Calculated properties

| Compound | System | Functional | Remark | Average bond length d_av of Cd [Å] | d_min of Cd bonds [Å] | Effective coordination number (ECoN) of Cd | max. Cd displacement from ideal site [Å] | Average bond length d_av of Ti [Å] | d_min of Ti bonds [Å] |
|---|---|---|---|---|---|---|---|---|---|
| CdTiO₃ crystallized in a perovskite lattice | stress-free, space group Pna21 | r2SCAN+rVV10 | not checked against measurements | 2.372 | 2.242 | 6.6 | 0.23 | 1.957 | 1.898 |